| Crystal | Symmetry | Case | Method | Result |
|---|---|---|---|---|
| tetragonal TlInTe$_{2}$ | I4/mcm | +3% shear deformation between [100] and [001] | PET-OMAD-S (machine-learned potential) | strain-induced change in total energy 1.173 meV atom⁻¹; stress in shear 0.389 GPa |
| Sr$_{2}$HfZrO$_{6}$ | P2$_{1}$/c | (001) in-plane biaxial strain of +1.6% | DFT-PBE | strain-induced change in total energy 5.934 meV atom⁻¹; average in-plane normal stress (+ tensile, − compressive) 4.361 GPa |
| CoGa$_{3}$ | P4$_{2}$/mnm | under uniaxial strain of +1% in the [100] direction | SevenNet-l3i5 (machine-learned potential) | strain-induced change in total energy 0.412 meV atom⁻¹; tension-positive uniaxial stress 0.828 GPa |
| O3-NaRhO2 | R-3m | +3% biaxial strain in the (0001) plane | DFT-PBEsol | strain-induced change in total energy 17.60 meV atom⁻¹; average in-plane normal stress (+ tensile, − compressive) 8.853 GPa; hole effective mass m$_{h}$* harmonically averaged over directions 8.967 m_0 |
| Zn$_{4}$WO$_{7}$ | F$\bar{4}$3m | +2% equibiaxial strain in (111), other strain components zero | SevenNet-l3i5 (machine-learned potential) | strain-induced change in total energy 10.12 meV atom⁻¹; average in-plane normal stress (+ tensile, − compressive) 5.694 GPa |
| AsF5 | I4/m | +0.8% biaxial strain in the (001) plane | r²SCAN+D4 | strain-induced change in total energy 0.123 meV atom⁻¹; average in-plane normal stress (+ tensile, − compressive) 0.190 GPa |
| TiGeSi2O8 | Immm | +1% biaxial strain in the (100) plane | rigid-ion Morse (force field) | strain-induced change in total energy 2.520 meV atom⁻¹; average in-plane normal stress (+ tensile, − compressive) 4.271 GPa |
| CoNiSi$_{4}$ | P4/mmm | (001) in-plane biaxial strain of -3% | GFN1-xTB (tight binding) | strain-induced change in total energy 7.526 meV atom⁻¹; average in-plane normal stress (+ tensile, − compressive) -1.465 GPa |